Calculated properties

Q: What does a mean-field microkinetic model on optB88-vdW//rev-vdW-DF2 (worse than guessing on published processes) give for thermal atomic layer deposition of ruthenium from (p-cymene)(1,3-cyclohexadiene)ruthenium and O$_{3}$ on the Ru(10-11) surface (doses: 10 Pa for 2 s then 100 Pa for 10 s, with 5 s purges, chd: 1,3-cyclohexadiene, cymene: p-cymene) (remark: this model missed its lab check; the model has no sink for the precursor's carbon, so any that stays limits growth; saturation is unsure, as dense layers rebuild the surface; self-limited growth)?
A: The net Ru growth per cycle (300 °C) is 1.2 atoms/nm² and the net Ru growth per cycle (400 °C) is 1.0 atoms/nm².

Q: What does a mean-field microkinetic model on optB88-vdW//rev-vdW-DF2 (worse than guessing on published processes) give for RuAl growth by thermal ALD on the aluminum-terminated (100) surface of RuAl with RuH$_{2}$(PF$_{3}$)$_{4}$ as the first precursor and AlH$_{3}$(N(CH$_{3}$)$_{3}$) as the second (doses: 10 Pa for 2 s then 100 Pa for 10 s, with 5 s purges) (remark: this model missed its lab check; growth from the precursor alone may be false; some by-products' volatility is assumed; the cycles deposit an excess of the co-reactant's metal, off the film's composition, with solid AlP favoured; the co-reactant alone keeps depositing its own metal; the outcome rests on a by-product's vapour pressure, which is very unsure)?
A: The net Ru growth per cycle (300 °C) is 0.59 atoms/nm².